Computed values

Q: What does HSE06 give for a gold substitutional on mercury in HgBa2 [I4/mmm] (substituted fraction x = 1/9)?
A: The substitution energy is -0.11 eV.

Task: estimate the r2SCAN result for a cobalt substitutional on nickel (site 3 of 3) in Ni3La2P4 [P-4m2] (substituted fraction x = 1/12).
Answer: substitution energy 0.65 eV

Task: estimate the r2SCAN result for a selenium substitutional on phosphorus (3-fold site) in NiRhP [P31m] (substituted fraction x = 1/9).
Answer: substitution energy 1.47 eV

Task: estimate the PBEsol result for a magnesium substitutional on tin in chalcopyrite SnCdP2 (substituted fraction x = 1/8).
Answer: substitution energy 0.77 eV

Task: estimate the r²SCAN+D3(BJ) result for a strontium substitutional on rubidium in InLiRb2F6 [Fm-3m] (substituted fraction x = 1/8).
Answer: substitution energy -0.04 eV

Task: estimate the PET-OMat-S (machine-learned potential) result for a nickel substitutional on palladium (site 2 of 3) in Bi2Pd3S2 [C2/m] (substituted fraction x = 1/12).
Answer: substitution energy 0.17 eV

Task: estimate the HSE06 result for a scandium substitutional on zirconium in Al3Au2RhZrHf2 [Amm2] (substituted fraction x = 1/4) (remark: doubtful: it includes the strain energy of another functional's geometry).
Answer: substitution energy -0.09 eV

Task: estimate the r2SCAN result for an indium substitutional on gold (next to 6 Au and 6 Pd) in Au7Pd2 [P-31m] (substituted fraction x = 1/21) (remark: doubtful).
Answer: substitution energy -1.21 eV

Q: What does r²SCAN+D3(BJ)-ATM give for a germanium substitutional on gallium in Ga2In3N5 [I-4m2] (substituted fraction x = 1/10)?
A: The substitution energy is 1.09 eV.

Task: estimate the PBEsol result for In substituting for Cd in CdHg2Zn2S5 [R3m] (1 in 4).
Answer: substitution energy 0.63 eV

Q: What does r2SCAN give for a scandium substitutional on gallium (2-fold site) in Ga3Fe [P42/mnm] (substituted fraction x = 1/24)?
A: The substitution energy is -0.19 eV.

Q: What does PBEsol give for a sulfur substitutional on arsenic in AgRaLiAs2 [I-4m2] (substituted fraction x = 1/10)?
A: The substitution energy is -1.08 eV.

Task: estimate the r2SCAN result for a tellurium substitutional on astatine in AgCa2O6At [R3] (substituted fraction x = 1/4).
Answer: substitution energy -2.94 eV

Task: estimate the SOGGA result for a germanium substitutional on boron in GaIn4BAs6 [P1] (substituted fraction x = 1/4) (remark: doubtful: it includes the strain energy of another functional's geometry).
Answer: substitution energy -1.65 eV

Task: estimate the r2SCAN result for a zinc substitutional on aluminum (next to 3 As and 1 Sb) in Al2In5As4Sb3 [Cm] (substituted fraction x = 1/6).
Answer: substitution energy 0.59 eV

Task: estimate the MACE-MPA-0 (machine-learned potential) result for B substituting for C (site 1 of 4) in SnSi5C4Ge2 [Pmm2] (1 in 16) (remark: doubtful: it relaxed to a cell whose proportions differ from the given one's by over 8%).
Answer: substitution energy 0.36 eV

Q: What does HSE06 give for a bismuth substitutional on aluminum (site 1 of 2) in Zr2Al4C5 [R-3m] (substituted fraction x = 1/12) (remark: doubtful: it includes the strain energy of another functional's geometry)?
A: The substitution energy is 3.77 eV.

Task: estimate the LDA result for P substituting for Se in Cd3SeTe2 [Cc] (1 in 6) (remark: doubtful: it includes the strain energy of another functional's geometry).
Answer: substitution energy 1.81 eV

Q: What does r2SCAN give for a lanthanum substitutional on strontium in SrLiP [P-6m2] (substituted fraction x = 1/8)?
A: The substitution energy is -0.04 eV.

Task: estimate the AM05 result for a germanium substitutional on bismuth (site 1 of 2) in Bi2Mg2NaK [P4mm] (substituted fraction x = 1/8).
Answer: substitution energy 1.08 eV

Task: estimate the PBEsol result for a niobium substitutional on titanium (next to 6 Al, 2 Cu and 4 Ti) in Al5CuTi6 [Cmmm] (substituted fraction x = 1/18).
Answer: substitution energy 0.15 eV

Task: estimate the PBEsol result for a hafnium substitutional on zirconium in V2TaZrGe2 [P4mm] (substituted fraction x = 1/4).
Answer: substitution energy 0.15 eV

Task: estimate the optB88-vdW result for a chromium substitutional on arsenic in famatinite-type Cu3AsSe4 (substituted fraction x = 1/4) (remark: doubtful: it includes the strain energy of another functional's geometry).
Answer: substitution energy -0.68 eV

Task: estimate the PBEsol result for an iron substitutional on copper (4-fold site) in Al4Cu3PdLa2 [C222] (substituted fraction x = 1/9).
Answer: substitution energy 0.64 eV